formula  system  functional  breaking hydrogen–silicon bond distance [Å]  Mayer bond order of the scissile hydrogen–silicon bond  bond-forming Mo···H distance [Å]  forming-bond Mo-H Mayer BO  bond-forming Mo···Si distance [Å]  forming-bond Mo-Si Mayer BO
transition state of the gas-phase reaction MoCp2 + SiH(OSiH3)3 → MoH(Si(OSiH3)3)Cp2  triplet path; second reactant: a molecular model of a hydride; surface modeled: silica  ωB97X-D3(BJ)  1.51  0.74  2.12  0.19  2.89  0.35